First-principles data

* (101)-oriented alpha-cristobalite SiO₂ with 4.9 Q3 Si-OH surface sites per nm², band of the umbrella of CH3 bonded to N (one mode per cell) at the reacting site before the step O-Hf(C5H5)(NMe2)(OH)* + H2O → O-Hf(C5H5)(OH)2* + HNMe2 (earlier: HfCp(NMe2)3 binds at O-H and loses NMe2 as HNMe2, then H2O replaces the grafted group's NMe2 with OH, releasing HNMe2), cell area 1.6 nm²: rev-vdW-DF2 (remark: not checked against measurements) IR intensity per cell with the field normal to the surface 0.0 km/mol